Computed values

ScIr2In (Fm-3m) (fixed ScNi2In cell) was studied in PBEsol, where its λep equals 0.043 and its electron mean free path (EMFP) at 300 K equals 79.94 nm.

Within r2SCAN, RuPdP (F-43m) is found to have a λep of 0.201 and an electron mean free path (EMFP) at 300 K of 18.52 nm.

Nb3In (Cmcm) was studied in r2SCAN, where its λep equals 0.427 and its electron mean free path (EMFP) at 300 K equals 3.808 nm.

W2IrPt (Pmmm) was studied in r2SCAN, where its λep equals 0.644 and its electron mean free path (EMFP) at 300 K equals 7.052 nm.